DFT results

## Cl on O's site in amorphous Ga-Zn oxide (Ga:Zn = 1:1), at an O site originally bonded to Ga at 1.85 Å, Ga at 1.89 Å, Zn at 1.97 Å, Fermi level at the conduction band minimum, against ½Cl2 and ½O2
r2SCAN results
remark: a learned potential made the glass; not checked against measurements; one site in one model; includes a lasting rearrangement of the glass
formation energy (charge -1): 2.99 eV

## CH3N on Al/Ru-terminated RuAl(110)
RPBE//rev-vdW-DF2 results
remark: the same calculation in rev-vdW-DF2 missed its lab check
formation energy (against CH4(g), NH3(g) and H2(g)): 1.01 eV

## SiClI adsorbed on Sc/Si-terminated ScSi(010) (axes c < a < b)
r²SCAN+rVV10//rev-vdW-DF2 results
remark: the same calculation in rev-vdW-DF2 missed its lab check
formation energy (against HCl(g), SiH4(g), HI(g) and H2(g)): -3.27 eV

## SiH3_ad on the Si termination of tetragonal WSi2(112) already bearing O adatoms at an areal density of 14.5 nm⁻², 1.24 nm² cell
optB88-vdW//rev-vdW-DF2 results
remark: the same calculation in rev-vdW-DF2 missed its lab check on clean surfaces; the surface itself rearranges; the layer has a lower arrangement that the search missed; may include a further rebuilding of the surface
formation energy (against SiH4(g) and H2(g)): 0.07 eV

## O vacancy close to the Si(001)/HfSiO4 interface, 0.7 Å into the amorphous HfSiO4 from interface 2, the lower (001) face of Si against HfSiO4, at a site bonded to 2 Hf + 1 Si, Fermi level at the VBM of Si, against O2 molecules
HISS results
remark: one site in one model; not converged with the cell's size; a lower structure may be missing; not checked against measurements
formation energy (charge +2): 5.28 eV

## interstitial H near the SiO2/Si(001) interface under 1.5% biaxial compressive strain, 5.7 Å into the amorphous SiO2 from interface 1, bonded to 1 O at charge +1, bonded to 1 Si at charge -1, Fermi level at the VBM of Si, against H2 molecules
HSE06 results
remark: one site in one model; its depth differs with its charge; not checked against measurements
formation energy (charge -1): 2.72 eV

## CH adsorbed on the Al-terminated Al3Ti(110) surface pre-covered by 10.7 N nm⁻², 1.4 nm² cell
r²SCAN+rVV10//rev-vdW-DF2 results
remark: the same calculation in rev-vdW-DF2 missed its lab check on clean surfaces; the surface itself rearranges; the layer rearranges into a higher form than its reference, and a lower one may exist
formation energy (against CH4(g) and H2(g)): 0.93 eV
change in adsorption energy from the clean surface (positive if weaker): -0.38 eV

## Al(CH3) adsorbed on Al-terminated γ-TiAl(110) precovered with 15.3 Al per nm², 1.37 nm² cell
optB88-vdW//rev-vdW-DF2 results
remark: the same calculation in rev-vdW-DF2 missed its lab check on clean surfaces
formation energy (against Al(s), CH4(g) and H2(g)): -0.27 eV
change in adsorption energy from the clean surface (positive if weaker): 0.08 eV

## a Ga vacancy near the interface of HfO2 on GaN(0001), 6.1 Å into the GaN from interface 1, the Ga face, (0001), of GaN against HfO2, at a site bonded to 4 N, Fermi level at the VBM of GaN, against α-Ga
HISS results
remark: one site in one model; a broken-symmetry spin state; a hybrid's energy for a metal is a doubtful reference; not checked against measurements
formation energy (charge +1): 6.73 eV

## Ga_Al point defect close to the interface of amorphous Al2O3 on amorphous InGaZn4O7, 5.1 Å into the amorphous Al2O3 from interface 2, at a site bonded to 5 O, Fermi level at the VBM of amorphous InGaZn4O7, against α-Ga and fcc Al
r2SCAN results
remark: one site in one model; not checked against measurements
formation energy (charge 0): 2.95 eV

## C_Hf point defect close to the interface of amorphous HfO2 on amorphous SiO2, 0.1 Å into the amorphous SiO2 from interface 2, at a site bonded to 7 O, Fermi level at the VBM of amorphous HfO2, against graphite and hcp Hf
HSE06 results
remark: one site in one model; includes a wider rearrangement of the stack; not converged with the cell's size; a hybrid's energy for a metal is a doubtful reference; not checked against measurements
formation energy (charge 0): 7.75 eV
formation energy (charge -1): 12.42 eV
formation energy (charge -2): 15.21 eV
formation energy (charge -3): 20.51 eV
formation energy (charge -4): 24.72 eV

## SiHI2 adsorbed on Si-terminated Mo5Si3(110)
r²SCAN+rVV10//rev-vdW-DF2 results
remark: the same calculation in rev-vdW-DF2 missed its lab check
formation energy (against HI(g), SiH4(g) and H2(g)): -3.37 eV

## atomic Ru adsorbed on Ru/Si-terminated CsCl-type RuSi(110) precovered with 12.3 Si per nm², 0.97 nm² cell
r²SCAN+rVV10//rev-vdW-DF2 results
remark: the same calculation in rev-vdW-DF2 missed its lab check on clean surfaces; the surface itself rearranges
formation energy (against Ru(s)): -0.63 eV
change in adsorption energy from the clean surface (positive if weaker): -2.28 eV

## COOH adsorbed on Mo(110) with a precoverage of 1.7 C6H6 nm⁻², 1.75 nm² cell
rev-vdW-DF2 results
remark: this method missed its lab check on clean surfaces
formation energy (against H2O(g), CH4(g) and H2(g)): 0.51 eV

## near-interface Ga vacancy, Al2O3 on (110) In0.5Ga0.5As, 5.0 Å into the In0.5Ga0.5As from interface 1, the upper (110) face of In0.5Ga0.5As against Al2O3, at a site bonded to 4 As, Fermi level at the VBM of In0.5Ga0.5As, against α-Ga
r2SCAN results
remark: one site in one model; the defect moves or rebonds away from this site; not converged with the cell's size; not checked against measurements
formation energy (charge 0): 2.86 eV

## CH/Mo3Si(110) (Si-terminated, Si precoverage 17.7 nm⁻²), 1.35 nm² cell
optB88-vdW//rev-vdW-DF2 results
remark: the same calculation in rev-vdW-DF2 missed its lab check on clean surfaces; the surface itself rearranges; an adsorbed state may be short-lived; the search may have missed a lower arrangement of the layer
formation energy (against CH4(g) and H2(g)): 0.93 eV
change in adsorption energy from the clean surface (positive if weaker): -0.38 eV

## CH2NH2 adsorbate on Pt(111)
optB88-vdW//rev-vdW-DF2 results
remark: the same calculation in rev-vdW-DF2 missed its lab check
formation energy (against CH4(g), NH3(g) and H2(g)): 0.02 eV

## tmm adsorbed on Al-terminated Ni2Al3(10-11), tmm: trimethylenemethane
RPBE//rev-vdW-DF2 results
remark: the same calculation in rev-vdW-DF2 missed its lab check
formation energy (against CH4(g) and H2(g)): 3.24 eV

## CH3O* on dmbd-precovered Ru(10-15) (1.2 dmbd/nm²), 1.69 nm² cell, dmbd: 2,3-dimethylbutadiene
optB88-vdW//rev-vdW-DF2 results
remark: the same calculation in rev-vdW-DF2 missed its lab check on clean surfaces
formation energy (against CH4(g), H2O(g) and H2(g)): -0.16 eV

## SiF/HfSi(210) (Si termination, lattice parameters b < c < a)
rev-vdW-DF2 results
remark: this method missed its lab check; some starts fell apart, so it may be short-lived
formation energy (against HF(g), SiH4(g) and H2(g)): -1.25 eV

## CH3CC adsorbed on Al-terminated D023-ZrAl3(110)
optB88-vdW//rev-vdW-DF2 results
remark: the same calculation in rev-vdW-DF2 missed its lab check
formation energy (against CH4(g) and H2(g)): 3.44 eV

## nitrogen vacancy near the SiO2/GaN(1-100) interface, 1.7 Å into the GaN from interface 1, at a site bonded to 4 Ga, Fermi level at the VBM of GaN, against N2 molecules
HISS results
remark: one site in one model; not checked against measurements
formation energy (charge 0): 4.01 eV
formation energy (charge -2): 12.33 eV
formation energy (charge -3): 17.31 eV

## O interstitial at the a-SiO2/a-InGaZnO4 interface, structural model 2, 4.0 Å into the amorphous InGaZnO4 from interface 2, bonded to 2 In + 1 Zn at charge +2, bonded to 2 In + 1 Zn at charge -2, Fermi level at the VBM of amorphous InGaZnO4, against O2 molecules
HISS results
remark: one site in one model; the defect moves or rebonds away from this site; not checked against measurements
formation energy (charge +2): -2.05 eV
formation energy (charge +1): -1.15 eV
formation energy (charge 0): 0.52 eV

## an Al vacancy near the interface of Al2O3 on Al0.25Ga0.75N(0001), 0.8 Å into the Al0.25Ga0.75N from interface 1, the Ga face, (0001), of Al0.25Ga0.75N against Al2O3, at a site bonded to 3 N + 1 O, Fermi level at the VBM of Al0.25Ga0.75N, against fcc Al
r2SCAN results
remark: one site in one model; a broken-symmetry spin state; not checked against measurements
formation energy (charge 0): 9.46 eV